When an H atom (of a hydroxyl; nearest O at 1.048 and 1.36 Å; its O has Zn at 1.97 Å (which has 3 O), In at 2.13 Å (6 O), In at 2.36 Å (6 O)) at interstitial H (charge -1; as a hydroxyl; nearest metals Zn at 2.4 Å, In at 2.6 Å, In at 2.6 Å, In at 2.7 Å and In at 2.9 Å) in amorphous In-Zn mixed oxide with a molar In-to-Zn ratio of 5:1 is calculated with HSE06 on r²SCAN geometries (remark: such values missed their lab check, which had only other elements; a learned potential made the glass; metals trap two of the electrons, and in HSE06 such forms are almost never as stable as charge +1; includes a lasting rearrangement of the glass), the electric quadrupole coupling constant C_Q of the ²H nucleus is 0.103 MHz and the electric field gradient asymmetry parameter is 0.14.
We ran r²SCAN ΔSCF on r²SCAN+rVV10 geometries on a Si atom (in H8NSi3; bonded to 3 H and N, and to Cu of the surface) of reacted trisilylamine (split into H8NSi3 (on Cu and O) and H (on Cu)) on pristine Cu$_{2}$O(111) (coverage = 0.81/nm2) (remark: not checked against measurements; another termination may be more stable; the surface is metastable, as it has a lower form; other products may be lower) and found that its Si 2p3/2 BE shift from the gas-phase SiH$_{3}$(NSi$_{2}$H$_{6}$) value for Si with bonds to 3 H and N is -0.50 eV, its initial-state part of the Si 2p3/2 binding-energy shift relative to Si bonded to 3 H and N in gas-phase SiH$_{3}$(NSi$_{2}$H$_{6}$) is 1.50 eV and its final-state (screening) contribution to the Si 2p3/2 core-level shift relative to Si bonded to 3 H and N in gaseous SiH$_{3}$(NSi$_{2}$H$_{6}$) is -2.00 eV.
We ran r²SCAN on the recoil ejection of MoF2 from the surface of F-modified Mo(110) (4.8 F nm⁻² added to the bare surface) (kick along the outward normal to the group MoF2 as a whole with ligands that it shared with its neighbours, which has 10 Mo-Mo and 4 F-Mo bonds to the surface and whose Mo lies 1.37 Å below the highest atom, 0.84 nm² cell at 0 K) and found that its mean Mo-Mo anchoring bond length, pre-kick is 2.91 angstrom, its mean F-Mo bond length between it and the substrate before the kick is 2.22 angstrom, its ⟨d(Mo-F)⟩ within the group before the kick is 2.31 angstrom, its initial net Bader charge of the group is -1.10 e, its atoms-in-molecules (AIM) charge on the kicked Mo before the impulse is 0.34 e and its mean Bader charge ⟨q_Mo⟩ of its bonding partners before the recoil is 0.13 e.
We ran r²SCAN+rVV10//rev-vdW-DF2 on the dissociation of adsorbed HCOOH into adsorbed CHOH and O on Rh(211) at an EtCp precoverage of 1.7 nm⁻² (1.78 nm² surface supercell) (remark: not checked against measurements; the slab's lower magnetic state isn't used) and found that its reaction energy with each species adsorbed separately is -0.37 eV.
We ran HSE06 on r²SCAN geometries on an O atom (bonded to 1 In and 3 Zn; 3.36 Å from the defect) at an O vacancy (charge +2; the missing O was bonded to 3 In and 1 Zn; nearest metals In at 2.3 Å, In at 2.3 Å, In at 2.4 Å, Zn at 2.8 Å and Zn at 3.3 Å) in amorphous phase of In-Ga-Zn-O with 2:1:3 cation stoichiometry (remark: such values missed their lab check; a learned potential made the glass) and found that its NQCC C_Q for ¹⁷O is -1.76 MHz.
When a single Ru adatom on Ag(111) under 1.5% of biaxial tension is calculated with RPBE (remark: the same calculation in r2SCAN+rVV10 missed its lab check on metal adatoms), the E$_{b}$ of the adatom relative to the free atom (negative = bound) is -1.976 eV.
We ran r²SCAN+rVV10 on free-standing wz-ZnO(0001) (bulk space group P6_3mc, thickness of 7 cation layers) (2×2 periodicity with 2 × (OH⁻ on the positive-polarization face + H⁺ on the negative-polarization face), Ca_Zn doping of 1 per 36 Å² cell in the outermost cation layer at the positive-polarization face) (remark: this method missed its lab check) and found that its E(Ca at site) − E(Ca at mid-film), negative if favorable is -1.249 eV per Ca.
We ran r²SCAN on Se-site As in zinc selenide (total magnetic moment 0 μB for q = +1 and 1 μB for q = 0) (remark: one charge would lose its carrier to a band) and found that its configuration-coordinate difference ΔQ between the q = +1 and q = 0 equilibrium geometries is 12.96 amu^½ Å and its largest atom displacement on changing charge state, +1/0 is 0.75 angstrom.
We ran r²SCAN ΔSCF on r²SCAN+rVV10 geometries on a C atom (in a molecule with no bond to the surface; bonded to 3 H and N; one of 2 alike) of intact adsorbed HNMe2 on Si(100)-(2×1), with one OH and one H on each dimer, and every OH on the same side of the row (coverage 0.85 per nm²) (remark: not checked against measurements; the surface is metastable, as it has a lower form) and found that its ΔBE C 1s vs. HNMe2(g), C bonded to 3 H and N is -0.97 eV, its initial-state part of the C 1s shift (relative to C bonded to 3 H and N in gaseous HNMe2) is 0.53 eV and its final-state (screening) part of the C 1s shift (relative to C bonded to 3 H and N in gaseous HNMe2) is -1.50 eV.
When F⁻-mediated splitting of Si(OH)$_{2}$F-OSiH$_{3}$ (SiO$_{2}$ model cluster) at its Si–O bond under aqueous conditions (explicit solvation by 2 further H2O, 1 mol dm⁻³ etchant, by an associative mechanism) is calculated with ωB97M-V/SMD//B3LYP-D4 (remark: this method missed its lab check), the gas-phase electronic energy component of the Gibbs free energy of activation at 25 °C is 34.9 kJ mol⁻¹, the implicit-solvent correction to the activation free energy at 25 °C is 28.8 kJ mol⁻¹, the zero-point energy contribution to the Gibbs free energy of activation at 25 °C is -7.1 kJ mol⁻¹, the ΔH$_{therm}$ contribution to ΔG‡(25 °C) is 0.0 kJ mol⁻¹ and the entropy term (-TΔS) of the free energy barrier at 25 °C is -1.7 kJ mol⁻¹.
When Al on Si's site next to B on C's site in 4H-SiC (P63mc) (4H polytype, charge +1, spin 1/2, on the hexagonal site of Si and the quasi-cubic site of C, about Cs symmetry, nucleus: Si with 4 C at 1.88 to 1.89 Å, 4.74 Å from the atom with the most spin, mean of 2 alike) is calculated with PBEsol on HSE06 geometries (remark: this charge is never the stable one; probably depends on the cell's size), the site spin magnetisation (Voronoi-cell integration) is 0.007 electrons.
We ran PBEsol on HSE06 geometries on the N-Sr pair (N$_{O}$–Sr$_{Hf}$) in hafnium oxide (No. 29) (charge 0, spin 1/2, on the O site with 3 Hf at a mean 2.10 Å, about C1 symmetry, nucleus: Hf with 7 O at 2.02 to 2.34 Å, 2.97 Å from the atom with the most spin) (remark: the electron may be partly the host's own; the isotropic part lacks core polarization) and found that its isotropic component of the ¹⁷⁷Hf hyperfine tensor is 12.9 MHz and its dipolar ¹⁷⁷Hf hyperfine coupling constant T (A∥ = a$_{iso}$ + 2T) is 2.08 MHz.